| Crystal | Symmetry | System | Method | Remark | Top optical phonon [cm-1] | observed |
|---|---|---|---|---|---|---|
| PtNb<sub>2</sub>Ta<sub>2</sub> | Cm, No. 8 | ε_[010] = +2.4%, uniaxial | SevenNet-l3i5 (machine-learned potential) | without LO-TO splitting | 179 | - |
| magnetite (ferroferric oxide) | - | pressurized to 10 GPa | DFT (PBEsol) | doubtful: the run may have ended in a false, metastable or unconverged electronic or spin state; without LO-TO splitting | 662 | Fe3O4 (magnetite, Fd-3m) at ambient pressure: highest zone-centre phonon 668 cm⁻¹ (single crystal, A1g, highest of the Raman-active modes, polarized Raman) |
| Al<sub>2</sub>InLi<sub>3</sub>Te<sub>6</sub> | I-4, No. 82 | - | r2SCAN meta-GGA | without LO-TO splitting | 348 | - |
| cubic MnZrF6 | Fm-3m | +0.5% biaxial strain in the (001) plane | PET-OMat-S (machine-learned potential) | without LO-TO splitting | 613 | - |